DFT results

scalar-relativistic r2SCAN gives a neutral P atom interacting with a neutral Se atom in vacuum (minimum-energy electronic state among those found) an energy of the highest occupied orbital at an internuclear distance of 0.5 Å of -2.86 eV, an energy of the highest occupied orbital at an internuclear distance of 0.6 Å of -2.93 eV, an energy of the highest occupied orbital at an internuclear distance of 0.7 Å of -2.54 eV, an energy of the highest occupied orbital at an internuclear distance of 0.8 Å of -2.45 eV, an energy of the highest occupied orbital at an internuclear distance of 0.9 Å of -2.45 eV and an energy of the highest occupied orbital at an internuclear distance of 1 Å of -2.48 eV.
scalar-relativistic r2SCAN gives a neutral N atom interacting with a neutral Kr atom in vacuum (minimum-energy electronic state among those found) an energy of the highest occupied orbital at an internuclear distance of 0.4 Å of -4.02 eV, an energy of the highest occupied orbital at an internuclear distance of 0.45 Å of -3.44 eV, an energy of the highest occupied orbital at an internuclear distance of 0.5 Å of -3.45 eV, an energy of the highest occupied orbital at an internuclear distance of 0.6 Å of -4.39 eV, an energy of the highest occupied orbital at an internuclear distance of 0.7 Å of -4.19 eV and an energy of the highest occupied orbital at an internuclear distance of 0.8 Å of -3.89 eV.